Crystal; System; Method; Remark; Result
decomposition of surface-bound (CH₃)₃CNH₂ to surface-bound CH₃C(CH₂)(CH₃)NH₂ and H on Mo(110) with 8.0 coadsorbed Cl atoms per nm²; surface cell area 1.12 nm²; rev-vdW-DF2; "this method missed its lab check on clean surfaces' barriers; the layer rearranges into a higher form than its reference, and a lower one may exist; the barrier may be too high, as the path starts above the reactants' lowest state"; transition-state energy relative to the adsorbed reactant 1.34 eV
reaction Ti(cyclo[CCHCHCHCH])Cl3* → TiCl3* + cyclo[CCHCHCHCH]* on Si/Ti-terminated C54-TiSi2(131) (axes a < b < c); -; RPBE//rev-vdW-DF2; "an adsorbate's ring lies on the surface, and has nearly left its metal; close to its periodic image, so may depend on the cell's size; the saddle has no imaginary mode on a rigid slab; the barrier may be too low, as DFT didn't follow the whole path; the saddle is mainly another motion than the bond's breaking"; transition-state energy relative to the adsorbed reactant 1.22 eV
reaction Ir(MeCp)(cod)* → Ir(cyclo[CCH2CH2CHCHCH2CH2CH])(MeCp)* + H* on Ir(211) precovered with 1.1 (MeCp) per nm²; 1.82 nm² cell, cod: 1,5-cyclooctadiene; optB88-vdW//rev-vdW-DF2; "the same calculation in rev-vdW-DF2 missed its lab check on clean surfaces' barriers; an adsorbate's ring lies on the surface, and has nearly left its metal"; transition-state energy relative to the adsorbed reactant 0.39 eV
reaction Rh(MeCp)(chd)* → Rh(cyclo[CH2CHCHCHCHCH])(MeCp)* + H* on Rh(111) precovered with 7.6 CO per nm²; 1.57 nm² cell, chd: 1,3-cyclohexadiene; RPBE//rev-vdW-DF2; "the barrier may be too high, as the path starts above the reactants' lowest state; the reactant is unbound in this method, so this means little"; transition-state energy relative to the adsorbed reactant 0.18 eV
surface step Ru(acac)2(CO)₂* → Ru(CH₃C(O)CHC(CH₂)O)(acac)(CO)₂* + H* on a slab of Ru(101̄5) carrying 5.9 preadsorbed O atoms per nm²; 1.69 nm² cell, acac: acetylacetonate; rev-vdW-DF2; "this method missed its lab check on clean surfaces' barriers; the layer rearranges into a higher form than its reference, and a lower one may exist; the search may have missed a lower arrangement of the layer"; "transition-state energy relative to the adsorbed reactant 1.03 eV; E_TS relative to the gas-phase reactant -0.96 eV"
the reaction CH3CH(CH2)CH3* → CH3C(CH2)CH3* + H* on Al/Cu-terminated θ-CuAl2(101); -; r2SCAN+rVV10//rev-vdW-DF2; the same calculation in rev-vdW-DF2 missed its lab check; transition-state energy relative to the adsorbed reactant 1.12 eV
the reaction Al(N(CH3)2)3* → Al(N(CH3)2)2* + N(CH3)2* on Al-terminated RuAl(100) precovered with 1.9 dmbd per nm²; 1.61 nm² cell, dmbd: 2,3-dimethylbutadiene; optB88-vdW//rev-vdW-DF2; "the same calculation in rev-vdW-DF2 missed its lab check on clean surfaces' barriers; the layer rearranges into a higher form than its reference, and a lower one may exist"; "transition-state energy relative to the adsorbed reactant 1.56 eV; E_TS relative to the gas-phase reactant 0.61 eV"
Al(C₂H₅)Br* → AlBr* + C₂H₅* on aluminum-terminated D0₂₃-phase ZrAl₃(110); -; RPBE//rev-vdW-DF2; -; transition-state energy relative to the adsorbed reactant 0.48 eV
the reaction CCCHCCC* → CCHCC* + C2* on Al/Ir-terminated IrAl(110) precovered with 15.6 Al per nm²; 1.02 nm² cell; optB88-vdW//rev-vdW-DF2; "the same calculation in rev-vdW-DF2 missed its lab check on clean surfaces' barriers; the surface itself rearranges; an adsorbed state may be short-lived; the barrier may be too high, as the path starts above the reactants' lowest state"; "transition-state energy relative to the adsorbed reactant 2.05 eV; reverse barrier referenced to the products adsorbed separately 1.49 eV"
loss of Cl from Al(N(CH₃)₂)Cl* forming Al(N(CH₃)₂)* and Cl* over NiAl(100) (Al-terminated); -; RPBE//rev-vdW-DF2; -; transition-state energy relative to the adsorbed reactant 0.75 eV
the reaction CH3NC(CH3)NCH2* → CH3NC(CH2)NCH2* + H* on Al/Cu-terminated η2-CuAl(001) (axes b < c < a); -; RPBE//rev-vdW-DF2; -; "transition-state energy relative to the adsorbed reactant 1.75 eV; E_TS relative to the gas-phase reactant -0.69 eV"
reaction Co(Me-amd)2* → Co(Me-amd)* + Me-amd* on Co/Si-terminated CoSi2(110); Me-amd: N,N'-dimethylacetamidinate; rev-vdW-DF2; "this method missed its lab check; DFT didn't follow the whole path"; "transition-state energy relative to the adsorbed reactant 0.50 eV; E_TS relative to the gas-phase reactant -3.02 eV"